Computed values

rubidium lithium plutonium sulfide (RbLiPuS3) (space group P21/m, #11)
functional: r2SCAN+rVV10 shifted to the HSE06 gap
calculated onset above band gap: 0.09 eV
onset of direct absorption at 10 per μm: 2.63 eV
direct absorption at 589 nm: 7.4 per μm
efficiency of an ideal solar cell 0.5 μm thick by direct absorption: 24.9 %

francium copper bromide (Fr3Cu2Br7) (space group I4/mmm, #139)
functional: r2SCAN+rVV10
states at the Fermi level: 0.24 per eV per atom

Rb2PdSnBr6 (space group Fm-3m)
functional: r2SCAN+rVV10
states at the Fermi level: 0.19 per eV per atom

LuCuAl intermetallic (space group P-62m, #189)
functional: r²SCAN
nearest neighbours (Cu–Al): 2.56 Å
nearest neighbours (Lu–Cu): 2.85 Å

CsOH·2H2O (space group Pca21, #29)
functional: r²SCAN
mean electron mass: 0.45 electron masses

CaMn2Si2 (space group I4/mmm)
functional: r²SCAN
net moment: 0.00 μB per atom

manganese cobalt ruthenium arsenide (Mn3CoRu2As3) (space group Amm2, #38)
functional: r²SCAN
field gradient Vzz (Co): -1.86 ×10²¹ V/m²
field gradient's asymmetry (Co): 0.09
quadrupole coupling size (Co): 18.9 MHz
highest NQR line (Co): 4.05 MHz
field gradient Vzz (Ru): 0.91 ×10²¹ V/m²
field gradient's asymmetry (Ru): 0.12

Na2TiTe3O12 (space group C2/m)
functional: r2SCAN shifted to the HSE06 gap
onset of direct absorption at 1 per μm: 3.99 eV
calculated onset above band gap: 0.72 eV
onset of direct absorption at 10 per μm: 4.35 eV
direct absorption at 589 nm: 0.00 per μm
efficiency of an ideal solar cell 0.5 μm thick by direct absorption: 0.1 %

CrFe5 intermetallic (space group C2/m, #12)
functional: r²SCAN
states at the Fermi level per eV per atom of its element (Cr 3d): 0.70
states at the Fermi level per eV per atom of its element (Fe 3d): 0.41

Ba2MgSi2O7 (dibarium magnesium disilicate) (space group C2/c, #15)
functional: r²SCAN
mean Bader basin volume (Ba): 24.8 Å³
mean Bader basin volume (Mg): 5.1 Å³
mean Bader basin volume (Si): 2.8 Å³
mean Bader basin volume (O): 17.0 Å³

Rb2CdP2S6 (space group P21/c, #14)
functional: r2SCAN+rVV10
field gradient Vzz (P): -0.88 ×10²¹ V/m²
field gradient's asymmetry (P): 0.14

cesium barium neptunium oxide (Cs2Ba2NpO6) (space group C2/m, #12)
functional: r²SCAN
distance to the next valence band of its spin: 0.83 eV
distance to the valence top of the other spin: 0.80 eV

langasite-type La3Ga5SnO14
functional: r²SCAN
bulk modulus: 138 GPa

scandium nickel antimonide (Sc5Ni2Sb) (space group I4/mcm, #140)
functional: r²SCAN
remark: metallic, and in good metals electrons carry most of the heat
bulk over shear modulus: 3.29
longitudinal sound speed: 4.81 km/s
transverse sound speed: 2.24 km/s
mean sound speed: 2.52 km/s
Debye temperature: 277 K
minimum lattice thermal conductivity: 0.70 W/(m K)

TlCeP2Se6 (space group P21/c, #14)
functional: r2SCAN+rVV10 shifted to the HSE06 gap
refractive index at 589 nm (along b): 2.62
refractive index at 589 nm (at 7° from a): 2.62
refractive index at 589 nm (nearly perpendicular to the ab plane): 2.76

La5Y2Mg intermetallic (space group Fmm2, #42)
functional: r²SCAN
magnetisation: 0.031 T
spin polarisation at Fermi level: 3 %

MgCoRh2 (space group P4/mmm)
functional: r²SCAN
quadrupole coupling size (Co): 25.7 MHz
highest NQR line (Co): 5.50 MHz
field gradient Vzz (Rh): -0.13 ×10²¹ V/m²
field gradient's asymmetry (Rh): 0.00

BaCaZn10 intermetallic (space group Pmmm, #47)
functional: r²SCAN
quadrupole coupling size (Ca): 0.654 MHz
highest NQR line (Ca): 0.127 MHz

yttrium magnesium vanadium oxide (Y2MgVO6) (space group C2/m, #12)
functional: r2SCAN+U
gap slope with pressure: -7.7 meV/GPa
calculated gap slope with log volume: 1.19 eV
calculated least direct gap slope with log volume: 1.33 eV
log moment slope with log volume: 0.38
hydrostatic bulk modulus: 155 GPa

FeTe (ferrous telluride) (space group Cmme, #67)
functional: r2SCAN+rVV10
mean Bader basin volume (Fe): 14.1 Å³
mean Bader basin volume (Te): 36.2 Å³

Mg5In4Al intermetallic (space group P4/mmm, #123)
functional: r²SCAN
states at the Fermi level per eV per atom of its element (In 5s): 0.12
states at the Fermi level per eV per atom of its element (In 5p): 0.42
states at the Fermi level per eV per atom of its element (Al 3p): 0.41

C17H20O2 (space group P-1)
functional: r2SCAN+rVV10
energy above hull: 130 meV/atom
cohesive energy: 4.87 eV/atom
density: 1.35 g/cm³

La4In intermetallic (space group I4/m, #87)
functional: r²SCAN
mean Bader basin volume (La): 31.7 Å³
mean Bader basin volume (In): 39.5 Å³

Zn3Sn (space group P-1)
functional: r²SCAN
field gradient Vzz (Sn): -10.4 ×10²¹ V/m²
field gradient's asymmetry (Sn): 0.43